Computed values

TlCoCl3 (thallium cobalt trichloride) (P63/mmc, hexagonal) (spins up-down-up-down) was studied in DFT (r2SCAN), where its net moment equals 0.00 μB per atom.
NpAsSe (P4/nmm) was studied in WC, where its net moment equals 1.20 μB per atom.
Fe1 Mn2 Pd9 (P-3m1, trigonal) was studied in r2SCAN+rVV10, where its net moment equals 1.20 μB per atom.
L10-ordered MnGa was studied in OFR2 (remark: not the ground state), where its net moment equals 0.00 μB per atom.
Mn2O3 (manganese sesquioxide) (R-3, rhombohedral) was studied in PBEsol+SOC, where its net moment equals 0.00 μB per atom.
Within SOGGA, Al7 Co1 Ta2 Ti2 (Imm2, orthorhombic) (-0.5% biaxial strain in the (001) plane) is found to have a net moment of 0.04 μB per atom.
Within rev-vdW-DF2, VW3Se6Te2 (P-6m2) is found to have a net moment of 0.08 μB per atom.
Within DFT (PBEsol), Mn1 O8 Sn2 Ta1 (Imm2, orthorhombic) (remark: doubtful: the cell isn't fully relaxed) is found to have a net moment of 0.33 μB per atom.